When the etch step (*Si)3SiCl + H2O(g) → (*Si)3Si(OH) + HCl(g) (H2O replacing Cl) on Si(111):Cl (1 Cl per top Si) (1.15 nm² cell) is calculated with r²SCAN+rVV10, the ZPE correction to the activation energy from the adsorbed state is 0.00 eV, the zero-point energy difference, transition state minus isolated reactants is 0.04 eV, the ZPE correction to E_ads (before reaction) is 0.04 eV and the zero-point contribution to ΔE_rxn from separated reactants to separated products is -0.07 eV.